We ran transition-state theory on r2SCAN+rVV10 on the reaction SiH2Cl2(g) → SiHCl2* + H* (dissociative adsorption) at the two atoms of one dimer (bare Si and bare Si) on clean silicon (001) 2×1 surface with one antimony atom in the nearest like top-layer site not bonded to the site (2.36 nm² cell) (remark: this method missed its lab check on barriers) and found that its common logarithm of the barrier-crossing frequency per free site, in s⁻¹, from the gas at 1 Torr and 400 °C is 2.4, its common logarithm of the barrier-crossing frequency per free site, in s⁻¹, from the gas at 1 Torr and 600 °C is 2.2, its common logarithm of the barrier-crossing frequency per free site, in s⁻¹, from the gas at 1 Torr and 800 °C is 2.1, its common logarithm of the barrier-crossing frequency per free site, in s⁻¹, from the gas at 1 Torr and 1000 °C is 2.1, its log10 of the rate coefficient in s⁻¹ for crossing the barrier out of the adsorbed state at 400 °C is 10.7 and its log10 of the rate coefficient in s⁻¹ for crossing the barrier out of the adsorbed state at 600 °C is 11.0.
When the aqueous cleavage of the Si-H bond of Si(SiH3)2(OH)-H (a cluster model of silicon) by OH⁻ (3 further explicit waters, etchant at 1 mol/L, associative path) is calculated with DLPNO-CCSD(T)/CBS//B3LYP-D4 plus ωB97M-V/SMD solvation (remark: this method missed its lab check), the overall free-energy barrier ΔG‡ (25 °C, largest climb from the reactants or any earlier minimum) is 67.4 kJ/mol and the log10 of the reaction rate per bond in 1/s from the Eyring equation at 25 °C with 1 M etchant is 1.0.
When the product complex of the gas-phase protolysis Rh(C2H4)2(acac) + CH3OH → Rh(C2H4)2(CH3O) + Hacac (singlet; Hacac: acetylacetone (enol), acac: acetylacetonate) is calculated with PW6B95-D3(BJ)//ωB97X-D3(BJ) (remark: not checked against measurements), the enthalpy relative to the separated reactants at 298 K is 59.8 kJ/mol.
When a Ta atom (in Cl3Ta; bonded to 3 Cl, and to Si and 2 Ni of the surface) of reacted TaCl5 (split into Cl3Ta (on Ni and Si) and 2 × Cl (on Si)) on bare NiSi(010), in the setting Pnma, whose b is the shortest axis (coverage 0.89 per nm²) is calculated with RPBE ΔSCF on r2SCAN+rVV10 geometries (remark: not checked against measurements; the thin slab distorts; the surface is metastable, as it has a lower form; other products may be lower; less sure for a transition metal in a compound), the ΔBE(Ta 4f7/2) vs. Ta bonded to 5 Cl in gas-phase TaCl₅, after adding the work function Φ of the adsorbate-free surface is -4.63 eV.
When O2 adsorbed on bare W(110) (coverage 0.88 per nm², intact) is calculated with RPBE (remark: at best metastable, as a reacted form is lower in r2SCAN+rVV10), the shortest bond from adsorbate O to surface W is 1.84 Å.
When pseudomorphic Ir on Co(0001) is calculated with RPBE (remark: the same calculation in r2SCAN+rVV10 missed its lab check on wetting), the formation energy per atom of monolayer 1 relative to the unstrained bulk metal (negative = wetting) is 0.27 eV, the ΔE per atom for adding monolayer 2 from unstrained bulk metal is 0.81 eV, the ΔE per atom for adding monolayer 3 from unstrained bulk metal is 0.67 eV, the first-monolayer wetting energy per unit area relative to the bulk metal (negative = wetting) is 0.79 J/m2, the mean adatom binding energy in the first ML, gas-phase atom reference (positive = bound) is 6.26 eV and the energy cost per atom of placing the first monolayer in the second layer, with the substrate's top layer above it is 0.35 eV.
When the gas-phase dissociative ionization e⁻ + B(allyl)Me2 → BMe2⁺ + allyl + 2 e⁻ is calculated with r2SCAN-D4//ωB97X-D3(BJ) (remark: not checked against measurements), the thermochemical threshold at 0 K is 9.43 eV.
When a neutral W vacancy defect (VW) in W₂C (tungsten hemicarbide) in P3̄1m, no. 162 is calculated with RPBE on r2SCAN geometries (remark: not checked against measurements), the E_form vs. elemental bulk W is 1.39 eV.
When the jump of one solute Zr atom into a neighboring Ru vacancy in Ru (elemental ruthenium) in P6₃/mmc, no. 194 (2.7 Å jump with fractional vector 1, 1, 0) is calculated with LAK + a wind-force scattering model (remark: the same calculation in r2SCAN missed its lab check; its sign is often wrong in transition metals), the electron-wind coefficient K = Z*_wind ρ for current along the jump (negative for a push along the electron flow) is 65 μΩ·cm.
We ran PBE0-D3(BJ)/SMD//B3LYP-D4 with 12 explicit outer waters on the aqueous-phase reaction of [Cu(H₂O)₄]⁺ with NO₂⁻ giving [Cu(NO₂)(H₂O)₃] + H₂O (ligand, in any protonation state: nitrite) (remark: the same calculation in ωB97M-V/SMD missed its lab check; the method's mean absolute error on like measurements is 2.2 log units) and found that its log10 of the complex formation constant at 25 °C is 4.4.
We ran RPBE on OH on unpassivated RuAl(110) (coverage 1.00 per nm², intact) and found that its shortest bond from adsorbate O to surface Al is 1.85 Å.
When N₂(ads) on clean Rh(111) (coverage 1.01 per nm², intact) is calculated with rev-vdW-DF2 (remark: the same calculation in r2SCAN+rVV10 missed its lab check), the adsorbate binding energy Eb (more negative = stronger binding) is -0.64 eV.
We ran rev-vdW-DF2 on a vdW trilayer of WSe₂ (AbA, bottom), MoSe₂ (BaB, middle) and WSe₂ (AbA, top) (sites lettered from the bottom, anions in capitals, strained to a common lattice) (remark: not checked against measurements) and found that its VBM energy with the top-side vacuum level set to zero is -5.204 eV and its CB edge position vs. top vacuum level is -4.138 eV.
When a C atom (bonded to O and Ru, and to 3 Mo of the surface; one of 3 alike) of intact adsorbed tricarbonyl(1,3-cyclohexadiene)ruthenium on adsorbate-free Mo (110) facet (coverage 0.89 per nm²) is calculated with PBEsol ΔSCF on r2SCAN+rVV10 geometries (remark: its lab check passed, but had no case like this), the BE(C 1s) relative to the Fermi edge with single-line experimental calibration is 285.01 eV.
We ran LAK on r2SCAN geometries on a Ga atom (neighbours O at 1.90, 1.94, 1.99 and 2.03 Å; nearest metal In at 3.03 Å; 1.85 Å from the defect) with the most spin in its sphere at an O vacancy (charge +1; the missing O was bonded to 2 Ga; nearest metals Ga at 1.9 Å, Ga at 2.4 Å, Zn at 2.7 Å, Ga at 2.9 Å and Zn at 3.0 Å) in amorphous In-Ga-Zn oxide (In:Ga:Zn = 1:4:1) (remark: not checked against measurements; a learned potential made the glass; the isotropic part lacks core polarization; this form is never the stable one in HSE06) and found that its ⁶⁹Ga Fermi-contact hyperfine constant is 2524 MHz, its principal hyperfine parameter Aii(⁶⁹Ga), smallest by absolute value is 2460 MHz, its intermediate-magnitude principal component of the gallium-69 hyperfine interaction is 2464 MHz and its principal ⁶⁹Ga hyperfine coupling constant of largest magnitude is 2649 MHz.
When the band of the symmetric Si-C stretch of CH3 bonded to Si (one mode per cell) at the reacting site after the step C-H* + SiMe3(NMe2) → C-SiMe3* + HNMe2 on H/diamond(111) (one H on each outermost C) (0.9 nm² cell) is calculated with GGA-PBEsol (remark: the product may have lower forms), the ⟨d⟩ of the stretching bonds is 1.902 Å.